r²SCAN+U gives Cu6B12O25 (space group P1) a bulk modulus of 180 GPa.
r²SCAN+rVV10 predicts that orthorhombic MoSe (space group Pmm2) has a density of 7.42 g/cc, an energy relative to competing phases of 70 meV/atom, a crystal binding energy relative to isolated atoms of 4.85 eV per atom and a DOS at the Fermi level of 0.18 per eV per atom.
r²SCAN+rVV10 predicts that Mg2VSe4F (space group P-1) has a formation energy from the elements of -1.43 eV per atom.
r²SCAN gives orthorhombic HfZr2N4 (space group Pnma) a density of 8.25 g/cc, an energy relative to competing phases of 78 meV/atom and a crystal binding energy relative to isolated atoms of 7.02 eV per atom.
r²SCAN predicts that hexagonal Ho3Co11B4 (space group P6/mmm) has a formation energy from the elements of -0.31 eV per atom.
r²SCAN+rVV10 predicts that orthorhombic PdGaS3 (space group Pbam) has a theoretical smallest direct gap of 0.69 eV.
r²SCAN predicts that Ag2PtHfO5 (space group P21/m) has a density of 9.01 g/cc and a crystal binding energy relative to isolated atoms of 4.98 eV per atom.
r²SCAN predicts that tetragonal ZrNb3Fe8 (space group P-4m2) has a largest local moment of 2.52 μ_B, a volume magnetization μ_0M of 1.17 T, a Fermi-level spin polarization magnitude of 26 % and an energy of the lowest non-ferromagnetic order relative to the ferromagnetic state of 47.6 meV per magnetic atom.
r²SCAN gives Ca9Ni24H29 (space group Cmmm) a formation energy from the elements of -0.35 eV per atom.
r²SCAN+U+rVV10 predicts that LaFeSnO5 (space group P21) has a largest local moment of 3.97 μ_B, a volume magnetization μ_0M of 0.00 T and an energy of the lowest non-ferromagnetic order relative to the ferromagnetic state of -86 meV per magnetic atom.
HSE gives orthorhombic aluminium oxide hydroxide (space group Pmn2_1) a theoretical smallest direct gap of 7.86 eV.
r²SCAN gives cubic barium bismuth oxide (space group Fm-3m) a density of 7.84 g/cc, an energy relative to competing phases of 21 meV/atom and a crystal binding energy relative to isolated atoms of 4.54 eV per atom. When BaBiO3 (orthorhombic) is measured, the density is 7.88 g/cm³.
r²SCAN gives cubic Ag2ZrGa (space group Fm-3m) a density of 8.75 g/cc, an energy relative to competing phases of 260 meV/atom, a crystal binding energy relative to isolated atoms of 3.67 eV per atom and a DOS at the Fermi level of 0.33 per eV per atom.
derived from DFT (r²SCAN) gives PmS2 (space group P21/c) (remark: 4f levels left out) a r2SCAN mean-field band gap underlying one-shot GW of 0.63 eV.
r²SCAN gives tetragonal Ru2OsO6 (space group P4_2/mnm) a magnetization M of 0.00 μ_B/atom.
r²SCAN+D4 gives a trigonal Sb4As2Te3(0001) slab (space group P-3m1) a surface formation energy of 0.14 J/m^2.